{"compound": "monoclinic Sn2PbGeSe2Te2", "space_group": "Pm, No. 6", "system": "+1.6% (001) biaxial strain, out-of-plane dimension fixed", "method": "HISS", "calculated Eg [eV]": 0.81}